Simulation summary

At the DFT (PBEsol) level, H_{i}⁰ in Zr2PtGa2 (#127) (30-atom cell) shows a N(E) within ~0.4 eV of E_F of 0.403 states/eV per atom.
According to AM05, SrCu (P63/mmc) (remark: doubtful) has a N(E) within ~0.4 eV of E_F of 0.575 states/eV per atom.
According to DFT (PBEsol), MgY3Ni8 (#8) (remark: doubtful: it relaxed to a cell whose proportions differ from the given one's by over 8%) has a N(E) within ~0.4 eV of E_F of 0.795 states/eV per atom.
According to WC, a neutral Y vacancy in YAlSi (P31m) (54-atom cell) has a N(E) within ~0.4 eV of E_F of 0.435 states/eV per atom.
According to r2SCAN+SOC, a neutral Sb-on-Br antisite in La5Sb3Br (P63/mcm) (36-atom cell) has a N(E) within ~0.4 eV of E_F of 0.747 states/eV per atom.
At the DFT (PBEsol) level, Vac_{Ti}⁰ (next to 2 C and 4 N) in CrTiCN (#2) (32-atom cell) (remark: doubtful: the cells may be in different spin or electronic states, so their differences needn't come from the stated change) shows a N(E) within ~0.4 eV of E_F of 0.473 states/eV per atom, a spin polarisation of the electronic states near the Fermi level of -12.03 %, a cell spin magnetic moment of 0.300 μB and a largest single-site spin moment (m_max) of 1.495 μB.
At the DFT (r2SCAN) level, V3Ru5 (Pbam) shows a N(E) within ~0.4 eV of E_F of 0.520 states/eV per atom.
According to rev-vdW-DF2, a neutral Cs interstitial in Cs2PdAuO4 (Amm2) (32-atom cell) has a N(E) within ~0.4 eV of E_F of 0.518 states/eV per atom.